Simulation summary

Within DFT (PBEsol), a (10-10) slab of LiSnS2 in R-3m (film 5.4 angstroms in thickness) is found to have a surface energy of 0.45 J/m².
A neutral vacant magnesium site (Va_{Mg}) (site 3 of 3) in Mg5Sc3 in Cmmm (32-atom host supercell) was studied in DFT-LDA, where its density of states within about 0.4 eV of the Fermi level equals 0.944 states/eV per atom.
Within MACE-MPA-0+D3(BJ) (machine-learned potential), a neutral native cadmium interstitial (Cd_{i}) in Cd4ZnS4Te in Imm2 (30 atoms per supercell, pure elements as reference) is found to have a formation energy of 1.30 eV.
Within r2SCAN meta-GGA, InVO4 in Cmcm is found to have a shear modulus (Hill average) of 45.73 GPa, a Young's modulus (Hill average) of 116.9 GPa, a Poisson's ratio (Hill average) of 0.278, a longitudinal speed of sound in a polycrystal of 5.643 km/s, a transverse speed of sound in a polycrystal of 3.128 km/s and an elastic Debye temperature of 434.6 K.